First-principles data

Task: estimate the r2SCAN result for CaPb3Br8 (#166).
Answer: electronic permittivity 4.14

Task: estimate the r2SCAN+rVV10 result for Na2CaTl (P4mm).
Answer: share of sunlight that a flat surface absorbs 22 %, plasmonic quality −ε1/ε2 at 555 nm 1.55, reflectance at 555 nm 71 %, transmittance of daylight through a film 10 nm thick 56 %, contrast of the reflectance between polarisations at 555 nm 13 points and ratio of the second-greatest to the greatest of the three principal plasma energies 0.98

Q: What does r2SCAN+rVV10 give for KLaSiSe4 (#4)?
A: The density is 4.31 g/cm³, the energy above competing phases is -43 meV/atom and the cohesive energy is 4.47 eV/atom.

Task: estimate the r2SCAN with independent particles and r2SCAN's gap, where absorption reaches 1 per μm result for Rb3Ga5Al4 (#119) (remark: by direct transitions alone, 0.18 eV above the indirect gap).
Answer: photon energy at which absorption reaches 1 per μm 0.40 eV

Task: estimate the r2SCAN result for Tl8B2Se6BrCl (#1).
Answer: electronic permittivity by r2SCAN 7.12

Experiment gives LiBaF3 (Pm-3m) a refractive index of 1.544 (at 632.8 nm).
Q: What does HSE06, on the structure from r2SCAN, of the electrons alone, at long wavelengths give for inverse perovskite LiBaF3?
A: The refractive index in HSE06 is 1.561 and the birefringence in HSE06 is 0.000.

Task: estimate the HSE06 result for CsLi2Cl3 (#60).
Answer: calculated least direct gap 6.89 eV

Task: estimate the r2SCAN result for Sr2GeSiC6 (P-6m2).
Answer: density 3.84 g/cm³, energy above competing phases 44 meV/atom, cohesive energy 6.00 eV/atom and states at Fermi level 0.28 per eV per atom

Q: What does PBEsol, quasi-harmonic to first order give for Y4Rh9Ge5 (R-3m)?
A: The mean linear thermal expansion from 300 to 1000 K by PBEsol is 9.8 10⁻⁶/K, the mean linear thermal expansion at 300 K by PBEsol is 9.4 10⁻⁶/K, the mean Grüneisen parameter at 300 K by PBEsol is 1.98 and the thermal pressure coefficient at 300 K by PBEsol is 4.69 MPa/K.

Task: estimate the r2SCAN result for Sr7Ge2Te2S7 (#31).
Answer: calculated Kane energy of the transition across the least direct gap 3.93 eV

Task: estimate the r2SCAN result for AcHO (#215).
Answer: density 7.57 g/cm³, energy above competing phases 8 meV/atom and cohesive energy 5.25 eV/atom

Q: What does r2SCAN+rVV10 give for orthorhombic SnWO4?
A: The density-of-states mass of the electrons is 3.74 mₑ, the electron mass in the lightest direction is 0.85 mₑ, the electron mass in the heaviest direction is 17.31 mₑ, the electrons' distance to the next band at their edge is 0.05 eV, the density-of-states mass of the holes is 4.47 mₑ and the hole mass in the lightest direction is 1.82 mₑ.